{"compound": "amorphous indium gallium zinc oxide with an atomic ratio of In:Ga:Zn = 3:2:1", "system": "Ga atom (bonded to 4 O; 3.71 Å from the defect) at an O vacancy (charge 0; the missing O was bonded to 3 In and 1 Ga; nearest metals Ga at 1.4 Å, In at 1.8 Å, In at 2.3 Å, In at 2.9 Å and Ga at 3.7 Å)", "method": "LAK on r2SCAN geometries", "remark": "such values missed their lab check; a learned potential made the glass; the structure isn't a minimum in HSE06", "quadrupole coupling C_Q of ⁷¹Ga [MHz]": -21.3}
{"compound": "baddeleyite-type HfO2", "system": "silicon–nitrogen defect pair (Si_Hf–N_i), charge +1, C1 symmetry, local vibrational mode: the 3rd highest of 4, mainly a stretch of O-Si", "method": "DFT-r2SCAN", "remark": "its lab check passed, but had no case like this", "isotope shift of the harmonic wavenumber (¹⁵N in place of ¹⁴N at the defect's N) [cm-1]": -1.0, "isotope shift of the harmonic wavenumber (³⁰Si in place of ²⁸Si at the defect's Si) [cm-1]": -4.8, "isotope shift of the harmonic wavenumber (¹⁸O in place of ¹⁶O at an O 1.64 Å from the defect's Si) [cm-1]": -25.7}
{"compound": "loss of H⁻ from AlH2(CF3) on gas-phase electron attachment to leave neutral AlH(CF3)", "method": "CCSD(T)//ωB97X-D3(BJ)", "remark": "not checked against measurements", "thermochemical threshold energy at 0 K [eV]": 2.87}
{"compound": "bare CoSi2(111) slab whose topmost trilayer is Si–Co–Si", "system": "surface Si atom (bonded to 3 Co and 2 Si, and to O of the adsorbate; level with the adsorbate-free surface's top heavy atom) beside intact adsorbed COS, θ = 0.91 nm⁻²", "method": "PBEsol ΔSCF on r2SCAN+rVV10 geometries", "remark": "its lab check passed, but had no case like this; at best metastable, as a reacted form is lower", "core-level Si 2p3/2 binding energy (from the Fermi level, calibrated to one measured line) [eV]": 99.89, "core-level Si 2p3/2 binding-energy shift (relative to the substrate's own line) [eV]": 0.32}
{"compound": "appearance of Cl⁺ from gaseous TaCl2(OH) under electron impact (co-products: TaCl(OH) + 2 e⁻)", "method": "r2SCAN-D4//ωB97X-D3(BJ)", "remark": "not checked against measurements; a ground state's spin is unsure", "thermochemical threshold energy at 0 K [eV]": 17.98}
{"compound": "*CHCNCH → *CHNCC + *H on the Al/Co-terminated CoAl(110) facet", "method": "RPBE//rev-vdW-DF2", "activation barrier from the adsorbed reactant [eV]": 1.12}
{"compound": "single H adatom on clean GaN(10-10)", "method": "HSE06//r2SCAN+rVV10", "remark": "the same calculation in r2SCAN+rVV10 missed its lab check on barriers", "hopping diffusion barrier in the easiest direction [eV]": 2.160, "hopping diffusion barrier in the second easiest direction [eV]": 2.719}
{"compound": "H at the Σ11 (113)[1-10] symmetric tilt grain boundary in fcc Cu", "system": "1.18 solute atoms per nm²", "method": "RPBE", "remark": "the same calculation in r2SCAN missed its lab check", "segregation energy from its most stable site in bulk Cu (negative if bound) (most stable site) [eV]": -0.08}
{"compound": "SiO2-on-Si3N4 structure (model no. 2)", "system": "N atom (bonded to 1 N at 1.55 Å and 3 Si at 1.80 to 1.91 Å; 1.5 Å from the defect's centre; 6.3 Å into the amorphous Si3N4 from the interface) at an N dangling bond (backed by two Si) (charge +1; 5.3 Å into the amorphous Si3N4 from the interface) in a stack", "method": "HSE06 ΔSCF", "remark": "atoms' shifts narrowly missed their lab check; one small model of the interface", "core-level N 1s binding-energy shift (relative to the mean line inside the amorphous Si3N4 without the defect) [eV]": 3.07}
{"compound": "gaseous CF2CFCF2", "system": "name: pentafluoroallyl radical", "method": "binary-encounter-Bethe (BEB) theory on Hartree-Fock orbitals with an ωB97M-V threshold", "peak total electron-impact ionization cross section [Å²]": 8.97}
{"compound": "supported Al_3 cluster on bare TiN(100)", "system": "most stable three-dimensional or standing geometry", "method": "r2SCAN+rVV10", "shortest Al-Al distance within the cluster [Å]": 2.60, "shortest distance to a surface N atom [Å]": 1.91, "net Bader charge on the cluster [e]": 0.83, "net Hirshfeld spin moment on the cluster [μB]": 0.0, "adhesion energy against the free cluster frozen in this shape (positive if bound) [eV]": 4.66}
{"compound": "Ruddlesden-Popper Sr3Hf2O7", "system": "stress-free, space group Cmc21, the ideal Ruddlesden-Popper cell's axes a ≤ b, single domain at 0 K and fixed strain", "method": "DFT (LDA)", "remark": "not checked against measurements", "static permittivity along a": 26.3, "static permittivity along b": 26.3, "static permittivity along c": 17.0}
{"compound": "clean (0001) surface of ruthenium", "system": "reaction [C2H3N3]* + Ru(tmm)(CO)3 → [C2H3N3]Ru(tmm)(CO)2* + CO (Ru(tmm)(CO)3 = tricarbonyl(trimethylenemethane)ruthenium) at a full inhibitor layer of 1,2,4-triazole (bound by triazole → C2H3N3*; 3.8 per nm²), less one molecule per cell,, lateral cell area 1.57 nm², under 10 Pa of gas", "method": "transition-state theory on optB88-vdW//r2SCAN+rVV10", "remark": "not checked against measurements; from a constrained structure, not a true saddle; other bonds change too; the rate leaves out the wait in a deeper state, so may be far too fast; the top may be a constrained point on the way into the layer; with estimated vibrations", "log10 of the net rate per site in s⁻¹, ignoring competing reactions (150 °C)": 3.8, "log10 of the net rate per site in s⁻¹, ignoring competing reactions (250 °C)": 3.1, "log10 of the net rate per site in s⁻¹, ignoring competing reactions (350 °C)": 2.5}
{"compound": "gas-phase reaction YH3 → YH2 + H", "method": "ωB97M(2)//PBE0-D3(BJ)", "remark": "not checked against measurements", "bond dissociation enthalpy at 298 K [kJ/mol]": 295.2}
{"compound": "gas-phase dissociative ionization e⁻ + tBuOH → tBu + OH⁺ + 2 e⁻", "system": "parent molecule: tert-butanol", "method": "PBE0-D3(BJ)//ωB97X-D3(BJ)", "thermochemical threshold energy at 0 K [eV]": 16.78}
{"compound": "monoclinic Ga2O3", "system": "cobalt at an interstitial site (Co_i)", "method": "DD-RSH-CAM", "remark": "a lower state may be missing; this method missed its lab check on levels", "zero phonon line (electron capture at charge +3) [eV]": 3.39, "relaxation energy (electron capture at charge +3) [eV]": 1.09, "emission peak if radiative (electron capture at charge +3) [eV]": 2.30, "emission width at 300 K (electron capture at charge +3) [eV]": 0.71}
{"compound": "pristine iridium (111) substrate", "system": "C atom (bonded to 2 H and C, and to Ir of the surface; one of 2 alike) of intact adsorbed C2H4, θ = 0.98 nm⁻²", "method": "PBEsol ΔSCF on r2SCAN+rVV10 geometries", "remark": "not checked against measurements", "core-level C 1s binding-energy shift (relative to C bonded to 2 H and C in gaseous C2H4, after adding the adsorbate-free surface's work function) [eV]": -2.18}
{"compound": "amorphous HfO2 between TaN(001) electrodes", "system": "mean line of the regular Ta atoms inside the electrode in a stack", "method": "r2SCAN ΔSCF", "remark": "one small model of the interface", "difference of the Ta 4f binding energy from that of gaseous TaF5 (the solid's counted from the Fermi level, and the gas's from the vacuum level) [eV]": -11.76}
{"compound": "gas-phase dissociation SeH(OMe) → Se(OMe) + H", "method": "B2GP-PLYP-D3(BJ)//ωB97X-D3(BJ)", "remark": "not checked against measurements", "bond dissociation energy at 0 K [eV]": 2.85}
{"compound": "copper in place of an tungsten atom in amorphous W36Si14N50", "system": "average over sites", "method": "DFT-r2SCAN", "remark": "not checked against measurements; a learned potential made the glass; the glass settled further at some sites; only 2 sites gave a value; sites were chosen for an easy hop of the host's atom", "barrier to hop into a neighbouring W vacancy [eV]": 0.34}
{"compound": "an isolated pair of neutral P and Mn atoms", "system": "lowest electronic state found, head-on collision, by centre-of-mass energy", "method": "scalar-relativistic r2SCAN", "remark": "not checked against measurements", "distance of closest approach (at 1 eV) [Å]": 1.642, "distance of closest approach (at 3 eV) [Å]": 1.552, "distance of closest approach (at 10 eV) [Å]": 1.376, "distance of closest approach (at 30 eV) [Å]": 1.151, "distance of closest approach (at 100 eV) [Å]": 0.897, "distance of closest approach (at 300 eV) [Å]": 0.684}
{"compound": "interstitial Na atom in organosilicate glass (SiCOH) with one methyl per three Si atoms", "system": "charge state q = 0, lowest-energy site per supercell, averaged over supercells", "method": "r2SCAN+rVV10 on r2SCAN geometries", "remark": "not checked against measurements; the glass is a bond-switching model", "solution energy (against bulk Na) [eV]": 0.68, "solution energy (against a free Na atom) [eV]": -0.45}
{"compound": "α-quartz SiO2", "system": "nitrogen–copper defect pair (N_O–Cu_i), charge +1, spin 1/2, about C1 symmetry, nucleus: O with 2 Si at 1.61 to 1.63 Å, 2.82 Å from the atom with the most spin", "method": "r2SCAN on HSE06 geometries", "remark": "in a test radical the isotropic part was over 25% off the all-electron value", "isotropic ¹⁷O hyperfine coupling a [MHz]": -2.12, "axial ¹⁷O hyperfine coupling b (A∥ = a + 2b) [MHz]": -1.41}
{"compound": "amorphous indium gallium zinc oxide with an atomic ratio of In:Ga:Zn = 4:2:3", "system": "O atom (bonded to 1 In, 2 Ga and 1 Zn; 2.95 Å from the defect) at interstitial H (charge -1; as a hydroxyl; nearest metals Ga at 2.4 Å, Zn at 2.6 Å, Zn at 2.8 Å, In at 2.9 Å and Ga at 3.0 Å)", "method": "DFT-r2SCAN", "remark": "such values missed their lab check; a learned potential made the glass; metals trap two of the electrons, and in HSE06 such forms are almost never as stable as charge +1; the sign means little, as η is near 1", "quadrupole coupling C_Q of ¹⁷O [MHz]": 2.95, "field-gradient asymmetry η": 0.98}
{"compound": "gaseous MoCpBr", "system": "name: bromo(cyclopentadienyl)molybdenum", "method": "CCSD(T)//ωB97X-D3(BJ)", "remark": "not checked against measurements", "vertical ionization energy [eV]": 6.77, "adiabatic ionization energy [eV]": 6.58, "vertical electron affinity [eV]": 1.03, "adiabatic electron affinity [eV]": 1.09, "anion vertical detachment energy [eV]": 1.07}
{"compound": "unimolecular decomposition of gaseous Ge(SiH3)⁻ to SiH3 and the atomic anion Ge⁻", "method": "ωB97M-V//ωB97X-D3(BJ)", "remark": "not checked against measurements", "dissociation energy at 0 K [eV]": 2.77}
{"compound": "HF-induced splitting of GeH(SiH3)(OH)-SiH3 (SiGe model cluster) at its Ge–Si bond under aqueous conditions", "system": "associative pathway, 3 additional explicit waters, etchant concentration 1 mol/L", "method": "r2SCAN-D4/SMD//B3LYP-D4", "remark": "this method missed its lab check", "Gibbs energy of the reactant complex relative to the separated reactants (25 °C) [kJ/mol]": 12.9, "Gibbs energy of the first transition state relative to the separated reactants (Ge-F forms and 4 H transfers, 25 °C) [kJ/mol]": 51.2, "Gibbs energy of the intermediate relative to the separated reactants (adduct, 25 °C) [kJ/mol]": 10.2, "Gibbs energy of the second transition state relative to the separated reactants (Ge-Si breaks and 2 H transfers, 25 °C) [kJ/mol]": 148.8, "Gibbs energy of the product complex relative to the separated reactants (25 °C) [kJ/mol]": -3.0}
{"compound": "Si(110) terminated with 1 ML H (one per top Si atom) and carrying an extra 3.2 H/nm²", "system": "reaction 1/2 H2(g) → H(surface), 1.25 nm² surface cell", "method": "rev-vdW-DF2//r2SCAN+rVV10", "remark": "r2SCAN+rVV10 missed its lab check on metals; a rebuilt layer, which a real surface needn't reach", "mean reaction energy (from zero up to this coverage) [eV]": 0.10, "mean reaction energy (from 1.6 per nm² up to this coverage) [eV]": -0.01}
{"compound": "an N vacancy near the interface of Si3N4 on the polar faces of Al0.25Ga0.75N", "system": "1.8 Å into the amorphous Si3N4 from interface 2, the N face, (000-1), of Al0.25Ga0.75N against Si3N4, at a site bonded to 3 Si", "method": "DFT-HSE06", "remark": "one site in one model; the carrier is trapped on other atoms nearby", "net spin moment (charge state 0) [μB]": 1, "shortest distance across the vacancy, Si-Si (charge state 0) [Å]": 2.44, "largest Hirshfeld spin of one atom, on N (charge state 0) [μB]": 0.62}
{"compound": "gas-phase reaction SiCl4 + H2O → SiCl3(OH) + HCl", "method": "transition-state theory on CCSD(T)//PBE0-D3(BJ)", "remark": "not checked against measurements; the barrier from the reactants' complex may be much higher", "log10 of the rate per molecule in s⁻¹ under 100 Pa of the co-reactant (200 °C)": -7.7, "log10 of the rate per molecule in s⁻¹ under 100 Pa of the co-reactant (300 °C)": -5.8, "log10 of the rate per molecule in s⁻¹ under 100 Pa of the co-reactant (400 °C)": -4.4}
{"compound": "CdS", "space_group": "P63mc", "system": "I_S at the (0001) I2 stacking fault, net charge +1 e", "method": "DFT-r2SCAN", "Bader charge of I (on the site nearest the fault plane) [e]": -0.46, "distance from I to its nearest atom (on the site nearest the fault plane) [Å]": 2.967, "Bader charge of I (far from the fault) [e]": -0.47, "distance from I to its nearest atom (far from the fault) [Å]": 2.968}
{"compound": "4H-SiC", "system": "silicon on the carbon site (Si_C), most stable configuration of each charge state", "method": "DFT-HSE06", "remark": "not checked against measurements", "transition level above the valence band top at a hydrostatic volume change of -1.5% (+1/0) [eV]": 0.403, "transition level above the valence band top at a hydrostatic volume change of +1.5% (+1/0) [eV]": 0.359, "transition level above the valence band top at -2% biaxial strain in the (001) plane (+1/0) [eV]": 0.450, "transition level above the valence band top at -1% strain under uniaxial stress along [100] in the most favourable orientation (+1/0) [eV]": 0.401, "transition level above the valence band top at +1% strain under uniaxial stress along [100] in the most favourable orientation (+1/0) [eV]": 0.368}